r2SCAN meta-GGA predicts that an O atom (bonded to 1 In and 2 Ga; 3.99 Å from the defect) at an O vacancy holding one H (charge -1; as H on metal; the missing O was bonded to 1 In and 2 Ga; nearest metals Ga at 1.8 Å, In at 2.1 Å, Ga at 2.1 Å, Ga at 3.4 Å and Ga at 3.6 Å) in non-crystalline In-Ga oxide of metal composition In:Ga = 1:5 (remark: such values missed their lab check; a learned potential made the glass; metals trap two of the electrons, and in HSE06 such forms are almost never as stable as charge +1) has a ¹⁷O quadrupolar coupling constant C_Q of 5.41 MHz and an electric-field-gradient (EFG) asymmetry η of 0.48. r2SCAN meta-GGA gives a Zn atom (bonded to 4 O; 3.35 Å from the defect) at interstitial H (charge -1; as H on metal; nearest metals Zn at 1.7 Å, Ga at 1.8 Å, Ga at 2.7 Å, Zn at 2.8 Å and Zn at 3.0 Å) in non-crystalline Ga-Zn oxide of metal composition Ga:Zn = 1:2 (remark: not checked against measurements; a learned potential made the glass; usually not the lowest form at this charge; includes a lasting rearrangement of the glass; without the cell's charged background, about 0.2 eV higher per unit of positive charge; with the core hole its sign may differ) a Zn 1s BE shift (initial state only) vs. mean Zn BE of the defect-free film of -0.41 eV and a defect-induced initial-state shift in the Zn 1s binding energy of the same atom of -0.05 eV. r²SCAN + T-matrix and Boltzmann transport gives interstitial F in α-Ga2O3 (R-3c) (charge -1, no free-carrier scattering, 1e20 defects/cm³, averaged over directions) (remark: this method missed its lab check on dopants that give free carriers; the defect's scattering is probably a little low) a lattice contribution to the thermal conductivity at 200 K of 25.0 W/(m K), a lattice contribution to the thermal conductivity at 400 K of 11.1 W/(m K) and a lattice contribution to the thermal conductivity at 600 K of 7.30 W/(m K). r2SCAN meta-GGA gives the N_i–Fe_Ga pair in wurtzite GaN (P63mc, no. 186) (charge 0, Cs symmetry, local vibrational mode: the 2nd highest of 4, mainly a stretch of Fe-N) a fraction of the mode's kinetic energy localized on the defect's N atom of 0.74, a fractional contribution to the kinetic energy of the mode from one nitrogen atom located 1.32 Å from the defect nitrogen of 0.13, a kinetic energy fraction of the mode localized on a Fe neighbor at 1.76 Å from the defect N of 0.09 and an angle of the mode eigenvector to the crystallographic c axis at the defect's nitrogen atom of 52 °. DFT (PBEsol) gives Br at the Σ5 (310)[001] symmetric tilt grain boundary in bcc Mo (one solute atom per 0.78 nm²) (remark: the same calculation in r2SCAN missed its lab check) a segregation energy at the most stable site, relative to a substitutional site in bulk Mo (negative = favorable segregation) of -1.25 eV. r²SCAN on HSE06 geometries predicts that Ni on Al's site in α-Al2O3 (R-3c) (charge -1, spin 1, about C3 symmetry, nucleus: Al with 6 O at 1.89 to 1.94 Å, 2.62 Å from the atom with the most spin) (remark: the isotropic part lacks core polarization) has an isotropic hyperfine parameter a for ²⁷Al of -1.74 MHz and a ²⁷Al dipolar hyperfine coupling b (A_∥ = a_iso + 2b) of 0.97 MHz. r²SCAN-D4/SMD//B3LYP-D4 gives the aqueous cleavage of the Si-Ge bond of SiH2(OH)-GeH3 (a cluster model of SiGe) by F⁻ with NH4⁺ (3 further explicit waters, etchant at 1 mol/L, its parts already together, associative path) (remark: this method missed its lab check; ωB97M-V's barriers for Ge and SiGe are far above those from measured etch rates) a ΔG‡ at 25 °C (maximum rise in G from the reactants or any prior minimum) of 39.6 kJ/mol and a base-10 logarithm of the per-bond Eyring rate in s⁻¹ at 25 °C and a pre-associated etchant concentration of 1 mol L⁻¹ of 5.9. r²SCAN with half a core hole predicts that an O atom (neighbours Zn at 1.95 Å (which has 4 O), Zn at 2.03 Å (5 O), Zn at 2.11 Å (4 O), In at 2.19 Å (5 O); 1.75 Å from the defect) at an O vacancy (charge +2; the missing O was bonded to 1 In and 2 Zn; nearest metals Zn at 2.2 Å, In at 2.2 Å, Zn at 2.2 Å, Zn at 2.5 Å and Zn at 2.8 Å) in non-crystalline In-Zn oxide of metal composition In:Zn = 1:3 (broadening of 1 eV, energy axis shifted so the ZnO peak matches experiment) (remark: such values missed their lab check; a learned potential made the glass) has an onset energy of the oxygen K-edge NEXAFS spectrum at the 0.25 Mb level of 531.34 eV, a center of mass of the O K-edge XAS spectrum between 528 and 548 eV of 538.47 eV, a X-ray absorption peak energy E_p (O K edge, 1st of 4 peaks) of 533.3 eV, a hν at the 2nd of 4 O K-edge absorption maxima of 536.9 eV, an O K-edge XAS peak energy E_peak (3rd of 4) of 539.5 eV and an O K-edge NEXAFS peak position (4th of 4) of 544.7 eV.